Formula & Space group & Case & Theory & Near-Fermi-level density of states (DOS, window half-width ≈ 0.4 eV) [states/eV per atom] \\
\hline
VCoSiGe & Pmm2, #25 & (1,1) superlattice & HSE06 & 0.397 \\
MgZr$_{2}$In & P4/mmm, #123 & - & PBEsol & 0.829 \\
L10 VIr & - & - & TPSS & 1.072 \\
SrMg$_{2}$SnGe & I4mm, #107 & (1,1) superlattice & vdW-DF-cx & 0.353 \\
AgAuIn$_{4}$ & P$\bar{3}$m1, #164 & (4,4) superlattice & SOGGA & 0.342 \\
Hf$_{4}$Co$_{2}$NiPd & Pmm2, #25 & (2,2) superlattice & PBEsol & 0.722 \\
YScAu$_{2}$Cd$_{2}$ & P4mm, #99 & (2,2) superlattice & r2SCAN & 0.472 \\
Ti2RuIr & Fm-3m & - & optB86b-vdW & 1.217 \\